We ran r2SCAN on Bi3SbO8 [P-1] and found that its mass per unit volume is 8.859 g/cm³, its mean NN distance is 2.042 angstrom, its cell length a is 5.039 angstrom, its unit-cell edge length b is 5.556 angstrom, its unit cell dimension c is 6.568 angstrom and its mean Bi–neighbor distance (4 nearest neighbors) is 2.190 angstrom.